tetragonal Pd9Zn2Bi in P4/mmm / DFT (r2SCAN) / D(EF) with spin-orbit interaction 0.80 per eV per atom
rhombohedral TaNb2Co9 in R-3m / DFT (r2SCAN) / D(EF) with spin-orbit interaction 0.70 per eV per atom / cohesive energy including spin-orbit coupling 5.20 eV per atom
orthorhombic Sc3PtGa2AlGe2 in Amm2 / DFT (r2SCAN) / D(EF) with spin-orbit interaction 0.45 per eV per atom
triclinic ReBr5 in P-1 / r²SCAN+rVV10 / D(EF) with spin-orbit interaction 0.50 per eV per atom
Ti2Pt in I4/mmm / DFT (r2SCAN) / D(EF) with spin-orbit interaction 0.52 per eV per atom / cohesive energy including spin-orbit coupling 5.56 eV per atom
rhombohedral Hf3Cu2Al7 in R-3m / DFT (r2SCAN) / D(EF) with spin-orbit interaction 0.39 per eV per atom / cohesive energy including spin-orbit coupling 4.65 eV per atom
tetragonal Mg2Pt4AlSi3 in P-4m2 / DFT (r2SCAN) / D(EF) with spin-orbit interaction 0.43 per eV per atom / cohesive energy including spin-orbit coupling 4.89 eV per atom
orthorhombic Co5RhIr6 in Immm / DFT (r2SCAN) / D(EF) with spin-orbit interaction 0.86 per eV per atom / cohesive energy including spin-orbit coupling 5.51 eV per atom
orthorhombic LaPt10Bi in Pmmm / DFT (r2SCAN) / D(EF) with spin-orbit interaction 0.71 per eV per atom
hexagonal EuHg3 in P63/mmc / DFT (r2SCAN) / D(EF) with spin-orbit interaction 0.61 per eV per atom
orthorhombic La3IrAu in Pnma / DFT (r2SCAN) / D(EF) with spin-orbit interaction 0.98 per eV per atom
orthorhombic AgAu6Ga2 in Amm2 / DFT (r2SCAN) / D(EF) with spin-orbit interaction 0.28 per eV per atom
tetragonal WMoRh in I4mm / DFT (r2SCAN) / D(EF) with spin-orbit interaction 0.39 per eV per atom
hexagonal TaV5 in P63/mmc / DFT (r2SCAN) / D(EF) with spin-orbit interaction 1.07 per eV per atom / cohesive energy including spin-orbit coupling 5.12 eV per atom
monoclinic MgIrP in P21/c / DFT (r2SCAN) / D(EF) with spin-orbit interaction 0.12 per eV per atom / cohesive energy including spin-orbit coupling 4.50 eV per atom
K2CeHfS4 in P2/m / r²SCAN+rVV10 / D(EF) with spin-orbit interaction 0.39 per eV per atom
La3Mg3Ir2In in P-62m / DFT (r2SCAN) / D(EF) with spin-orbit interaction 0.68 per eV per atom
FeTaSe4 in Pmn21 / r²SCAN+rVV10 / D(EF) with spin-orbit interaction 0.17 per eV per atom
tetragonal BaScPt2Al in I-4m2 / DFT (r2SCAN) / D(EF) with spin-orbit interaction 0.64 per eV per atom
hexagonal Hf3Zr3MnSn2 in P-62m / DFT (r2SCAN) / D(EF) with spin-orbit interaction 0.69 per eV per atom
tetragonal Cu4Au4In in I4/m / DFT (r2SCAN) / D(EF) with spin-orbit interaction 0.22 per eV per atom
PrAu3Al7 in R-3c / DFT (r2SCAN) / D(EF) with spin-orbit interaction 0.18 per eV per atom
UPd5Al2 in I4/mmm / DFT (r2SCAN) / D(EF) with spin-orbit interaction 0.61 per eV per atom
hexagonal ZrTi5Sn3 in P63/mcm / DFT (r2SCAN) / D(EF) with spin-orbit interaction 0.10 per eV per atom
tetragonal Sc2MgPt3 in P4/mmm / DFT (r2SCAN) / D(EF) with spin-orbit interaction 0.43 per eV per atom / cohesive energy including spin-orbit coupling 5.35 eV per atom
Cu2HfGe in Cmcm / DFT (r2SCAN) / D(EF) with spin-orbit interaction 0.32 per eV per atom
Ru4Rh2Pt3 in C2/m / DFT (r2SCAN) / D(EF) with spin-orbit interaction 0.95 per eV per atom / cohesive energy including spin-orbit coupling 5.61 eV per atom
monoclinic Ca3Pd7Sb4 in C2/m / DFT (r2SCAN) / D(EF) with spin-orbit interaction 0.39 per eV per atom
tetragonal BaYBi in I4/mmm / r²SCAN+rVV10 / D(EF) with spin-orbit interaction 0.68 per eV per atom
Mn3AlTe6 in Pm / r²SCAN+rVV10 / D(EF) with spin-orbit interaction 0.35 per eV per atom
tetragonal La4Sb2Te in I-42d / r²SCAN+rVV10 / D(EF) with spin-orbit interaction 0.97 per eV per atom
tetragonal Zr2IrPtCu2Al2 in P-4m2 / DFT (r2SCAN) / D(EF) with spin-orbit interaction 0.55 per eV per atom / cohesive energy including spin-orbit coupling 5.45 eV per atom